First-principles data

compound & symmetry & functional & remark & result \\
\hline
Al (111)/K$_2$SnCl$_6$ (110) interface, fit 3 & - & r²SCAN+rVV10 & this method failed a lab check: work of separation & work of separation 0.670 J/m² \\
Re contact on Ga$_2$AsSb (110) & - & r²SCAN with HSE06 band edges & this method failed a lab check: a barrier's change between two contacts on one III–V crystal; this method failed a lab check: a barrier's change between two nitrides or other such compounds on Si or Ge & electron barrier 0.0210 eV; hole barrier 0.391 eV \\
CuSe$_2$ (010)/MoO$_3$ (100) interface & - & r²SCAN+rVV10 with HSE06 band edges & this method failed a lab check: a barrier's change between two metals on one substrate & electron barrier 0.286 eV; hole barrier 2.92 eV \\
YHf2Ga9 & P4/mmm & r²SCAN & - & net magnetic moment 0.00 μB per atom \\